Relaxed structures from a DFT study of C on Si's site next to a vacancy of Si in SiGe (F-43m); an ordered alloy

They can include metastable forms, forms that only their symmetry keeps from distorting, and reference structures, such as a clean host or a free molecule. Many lattices were held, and may come from another functional. Learned potentials proposed many of the starting structures, and made any amorphous part.

A supercell with the defect (1 C, 32 Ge and 30 Si atoms, charge +1, net moment 1 μB), relaxed in r2SCAN:
63
Lattice="-0.0001 0 -11.0936 11.0935 0 0.0001 0 -11.0935 0" pbc="T T T"
Ge 2.776 -8.315 -11.081
Ge 8.288 -8.289 -11.086
Ge 0.015 -5.561 -11.086
Ge 8.315 -2.777 -11.082
Ge 5.56 -0.016 -11.086
Si 4.157 -6.881 -9.751
Si 1.456 -4.171 -9.783
Si 6.882 -4.158 -9.751
Si 4.172 -1.457 -9.782
Si 1.402 -9.735 -9.733
Si 6.934 -9.708 -9.708
Si 9.708 -6.934 -9.708
Si 9.736 -1.401 -9.734
Ge 0.052 -2.777 -8.365
Ge 2.777 -0.052 -8.365
Ge 8.326 -11.081 -8.32
Ge 5.544 -8.301 -8.342
Ge 11.081 -8.326 -8.32
Ge 2.78 -5.547 -8.319
Ge 8.301 -5.544 -8.342
Ge 5.547 -2.782 -8.319
Si 4.148 -9.721 -6.943
Si 9.71 -9.711 -6.929
Si 1.401 -6.927 -6.924
Si 6.937 -6.937 -6.937
Si 4.164 -4.165 -6.931
Si 9.721 -4.148 -6.943
Si 1.391 -1.391 -6.938
Si 6.927 -1.401 -6.924
Ge 0.002 -0.002 -5.552
Ge 2.785 -8.304 -5.52
Ge 8.32 -8.32 -5.548
Ge 5.555 -5.556 -5.549
Ge 0.018 -5.521 -5.508
Ge 2.775 -2.775 -5.547
Ge 8.303 -2.787 -5.52
Ge 5.521 -0.019 -5.508
Si 6.928 -9.718 -4.161
Si 9.717 -6.928 -4.162
Si 1.38 -9.715 -4.148
Si 4.173 -6.892 -4.108
Si 6.891 -4.173 -4.109
Si 1.471 -4.118 -4.057
Si 4.117 -1.471 -4.056
Si 9.716 -1.382 -4.148
Ge 0.03 -8.282 -2.779
Ge 5.542 -8.337 -2.787
Ge 8.335 -5.544 -2.787
Ge 8.283 -0.03 -2.779
Ge 0.017 -2.718 -2.74
Ge 2.714 -0.018 -2.737
Ge 2.965 -5.399 -2.594
Ge 5.398 -2.965 -2.595
Si 4.139 -9.738 -1.352
Si 9.682 -9.681 -1.416
Si 1.447 -6.887 -1.378
Si 6.888 -6.889 -1.385
C 4.208 -4.208 -1.39
Si 9.738 -4.14 -1.354
Si 6.888 -1.448 -1.378
Ge 5.405 -5.405 -0.158
Ge 3.012 -3.011 -0.192
Ge 11.063 -11.06 -0.054

A supercell with the defect (1 C, 32 Ge and 30 Si atoms, charge +1, net moment 1 μB), relaxed in PBEsol:
63
Lattice="-0.0001 0 -11.0936 11.0935 0 0.0001 0 -11.0935 0" pbc="T T T"
Ge 2.773 -8.324 -11.092
Ge 8.288 -8.288 -11.081
Ge 8.324 -2.773 -11.091
Si 4.159 -6.889 -9.765
Si 1.434 -4.17 -9.789
Si 6.889 -4.159 -9.765
Si 4.17 -1.434 -9.789
Si 1.386 -9.737 -9.747
Si 6.935 -9.709 -9.708
Si 9.709 -6.935 -9.708
Si 9.737 -1.386 -9.746
Ge 0.043 -2.769 -8.366
Ge 2.769 -0.042 -8.366
Ge 8.329 -11.088 -8.323
Ge 5.544 -8.3 -8.344
Ge 11.088 -8.329 -8.323
Ge 2.79 -5.554 -8.323
Ge 8.3 -5.544 -8.343
Ge 5.554 -2.79 -8.323
Si 4.15 -9.72 -6.941
Si 9.709 -9.709 -6.933
Si 1.389 -6.931 -6.916
Si 6.937 -6.936 -6.94
Si 4.162 -4.162 -6.93
Si 9.72 -4.15 -6.941
Si 1.391 -1.391 -6.938
Si 6.932 -1.389 -6.916
Ge 2.783 -8.316 -5.505
Ge 8.32 -8.32 -5.547
Ge 5.557 -5.556 -5.546
Ge 0.03 -5.509 -5.501
Ge 2.772 -2.772 -5.543
Ge 8.317 -2.783 -5.504
Ge 0.001 -0.001 -5.548
Ge 5.51 -0.03 -5.502
Si 6.923 -9.719 -4.168
Si 9.719 -6.922 -4.168
Si 1.385 -9.747 -4.121
Si 4.17 -6.891 -4.107
Si 6.891 -4.17 -4.107
Si 1.459 -4.101 -4.05
Si 4.103 -1.459 -4.051
Si 9.748 -1.385 -4.12
Ge 0.03 -8.285 -2.784
Ge 5.536 -8.343 -2.781
Ge 8.344 -5.536 -2.781
Ge 8.286 -0.03 -2.783
Ge 2.957 -5.386 -2.604
Ge 5.387 -2.957 -2.604
Ge 0.117 -2.641 -2.644
Ge 2.644 -0.116 -2.647
Si 4.119 -9.75 -1.378
Si 9.686 -9.686 -1.419
Si 1.449 -6.884 -1.384
Si 6.891 -6.891 -1.4
C 4.191 -4.19 -1.408
Si 9.751 -4.119 -1.378
Si 6.885 -1.449 -1.384
Ge 5.395 -5.395 -0.164
Ge 3.026 -3.026 -0.186
Ge 0.008 -0.009 -0.096
Ge 0 -5.56 -0.009
Ge 5.56 0 -0.008

A supercell with the defect (1 C, 32 Ge and 30 Si atoms, charge +1, net moment 1 μB), relaxed in RPBE:
63
Lattice="-0.0001 0 -11.0936 11.0935 0 0.0001 0 -11.0935 0" pbc="T T T"
Ge 8.293 -8.293 -11.083
Si 1.383 -9.745 -9.756
Si 4.16 -6.891 -9.764
Si 1.432 -4.163 -9.79
Si 6.891 -4.16 -9.763
Si 4.162 -1.432 -9.791
Si 9.745 -1.383 -9.755
Si 6.935 -9.709 -9.708
Si 9.709 -6.935 -9.708
Ge 0.04 -2.768 -8.367
Ge 2.768 -0.04 -8.367
Ge 8.333 -11.089 -8.327
Ge 5.543 -8.301 -8.343
Ge 11.09 -8.333 -8.327
Ge 2.788 -5.552 -8.324
Ge 8.302 -5.543 -8.342
Ge 5.552 -2.788 -8.324
Si 4.148 -9.72 -6.942
Si 9.71 -9.71 -6.933
Si 1.388 -6.933 -6.915
Si 6.936 -6.936 -6.941
Si 4.162 -4.161 -6.93
Si 9.72 -4.148 -6.941
Si 1.39 -1.39 -6.939
Si 6.933 -1.388 -6.915
Ge 2.782 -8.322 -5.5
Ge 8.32 -8.32 -5.548
Ge 5.557 -5.556 -5.546
Ge 0.03 -5.505 -5.499
Ge 2.771 -2.771 -5.542
Ge 8.322 -2.781 -5.5
Ge 0.002 -0.001 -5.546
Ge 5.505 -0.029 -5.5
Si 6.922 -9.719 -4.169
Si 9.719 -6.922 -4.169
Si 1.388 -9.757 -4.111
Si 4.168 -6.893 -4.109
Si 6.894 -4.168 -4.109
Si 9.758 -1.388 -4.111
Si 1.453 -4.095 -4.046
Si 4.096 -1.453 -4.047
Ge 0.03 -8.287 -2.784
Ge 5.532 -8.347 -2.78
Ge 8.348 -5.531 -2.78
Ge 8.288 -0.029 -2.784
Ge 2.95 -5.389 -2.612
Ge 5.39 -2.95 -2.612
Ge 0.151 -2.608 -2.61
Ge 2.612 -0.148 -2.614
Si 4.111 -9.759 -1.38
Si 9.692 -9.692 -1.419
Si 1.446 -6.886 -1.386
Si 6.893 -6.892 -1.4
C 4.186 -4.186 -1.41
Si 9.76 -4.11 -1.38
Si 6.886 -1.446 -1.386
Ge 5.398 -5.398 -0.159
Ge 2.998 -2.998 -0.204
Ge 0.039 -0.04 -0.132
Ge 2.772 -8.325 0.001
Ge 0.001 -5.558 -0.008
Ge 8.325 -2.772 0.001
Ge 5.558 -0.001 -0.008
